Calculated properties

The band of the Si-O stretch of OH bonded to Si (mixed with the bend of OH bonded to Si; motion of the slab's own bonds; the 2nd highest in wavenumber of 3 such; one mode per cell) at the reacting site after the step O-H* + SiMe3Cl → O-SiMe3* + HCl on a-SiO2 (4.1 OH/nm²) (A_cell = 1.5 nm²) was studied in rev-vdW-DF2 (remark: such values missed their lab check in r2SCAN+rVV10; one small patch, and a learned potential made the glass; the product may have lower forms), where its harmonic wavenumber equals 968 cm-1.